DFT results

HSE gives BaAu2GaSi [P4/nmm] a theoretical band gap of 0.0 eV. PET-OMat-S (machine-learned potential) predicts that Ta4W2Mo3 intermetallic [P-3m1] has a bulk modulus of 234 GPa. HSE gives a zinc-on-copper substitution (Zn_Cu) (8-fold site) in YCu3Ga2 intermetallic [Cmmm] (1 in 18) a substitution energy of -0.1 eV. WC predicts that CaAg2Ga2 intermetallic [P4/nmm] (remark: doubtful: it includes the strain energy of another functional's geometry) has an energy of formation of -0.3 eV/atom. HSE gives the (110) surface of Ca3Y [P4/nmm] (8.0 Å film) a density of states within about 0.2 eV of the Fermi level of 0.883 states/eV per atom. r²SCAN gives a (010)-oriented surface of AgCu5 intermetallic [Cmmm] (5.5 Å film) a mean distance to the nearest neighbour of 2.608 Å, a distance between the film's outermost nuclei of 3.699 Å and a shortest distance between two atoms of 2.608 Å. LDA predicts that Zr2IrCo3 [R-3m] has a density of states within about 0.4 eV of the Fermi level of 1.251 states/eV per atom. r²SCAN gives Ta4MnNb5Ni2 intermetallic [C2/m] a mean distance from Nb to its 6 nearest neighbours of 2.594 Å and a mean distance from Mn to its 6 nearest neighbours of 2.562 Å.